tetragonal C2HgN2 (space group I-42d); optB88-vdW; mean electron effective mass: 1.37 m_e
C2H6Hg (space group P21/c); r2SCAN+D3(BJ); mean electron effective mass: 0.85 m_e
tetragonal MgAg2ZrSe4 (space group I-4), +1.2% biaxial strain in the (001) plane; DFT-PBEsol; mean electron effective mass: 0.68 m_e
Rb2ZnSnTe4 (space group I-42m); DFT (LDA); mean electron effective mass: 0.33 m_e
Zr3TiO8 (space group P-43m), at 5 GPa; TM (remark: doubtful); mean electron effective mass: 2.77 m_e
orthorhombic ordered Ba0.5Sr0.5ZrO3 (space group Amm2), +2% biaxial strain in the (100) plane; DFT-PBEsol (remark: doubtful: the result may have an error that comes from the set-up or the analysis); mean electron effective mass: 0.63 m_e
Na3TeF (space group Pm-3m), +0.5% biaxial strain in the (001) plane; DFT-PBEsol; mean electron effective mass: 0.23 m_e
monoclinic CaZrTi2O7 (space group C2); DFT-r2SCAN; mean electron effective mass: 2.71 m_e
C18H4I4N4S4 (space group P-1); DFT (LDA) (remark: doubtful); mean electron effective mass: 1.44 m_e
PtZr3S6Se2 (space group R-3m); DFT-HSE06; mean electron effective mass: 0.46 m_e
ZnSc2SnO6 (space group R3); DFT-HSE06; mean electron effective mass: 0.44 m_e
SnPbMg2Se2Te2 (space group P3m1), -2% biaxial strain in the (0001) plane; DFT-PBEsol; mean electron effective mass: 0.39 m_e
Rb2Si3Te5 (space group C2/m); DFT-HSE06 (remark: doubtful: the gap is so narrow that the bands may be inverted); mean electron effective mass: 0.43 m_e
rhombohedral Be3Zn4S5Se2 (space group R3m); DFT-PBEsol; mean electron effective mass: 0.23 m_e
CdZn5S6 (space group R3), +4.5% uniaxial strain along [11-20]; mBJ; mean electron effective mass: 0.27 m_e
monoclinic Ag2CaI4 (space group C2/m); vdW-DF; mean electron effective mass: 0.33 m_e
orthorhombic CdP2 (space group Pna2_1); DFT-PBEsol; mean electron effective mass: 0.50 m_e
CaIrO3-type Al2O3 (space group Cmcm), at 1.5 GPa; GLLB-SC; mean electron effective mass: 0.41 m_e
monoclinic OsAsSe (space group P2_1/c); DFT-HSE06; mean electron effective mass: 1.31 m_e
PbCu2O2 (space group I41/amd); DFT-r2SCAN; mean electron effective mass: 0.36 m_e
monoclinic PbGeBr4 (space group C2/m); DFT-HSE06; mean electron effective mass: 0.39 m_e
cubic Rb2PdH6 (space group Fm-3m), +1% biaxial strain in the (001) plane; LDA+SOC (remark: doubtful); mean electron effective mass: 0.68 m_e
monoclinic PbRuO3 (space group P2_1/m), at 6 GPa; rVV10 (remark: doubtful: the gap is so narrow that the bands may be inverted); mean electron effective mass: 2.86 m_e
SeS (space group P1), at 6 GPa; rev-vdW-DF2 (remark: doubtful: it relaxed to a cell whose proportions differ from the given one's by over 8%); mean electron effective mass: 0.12 m_e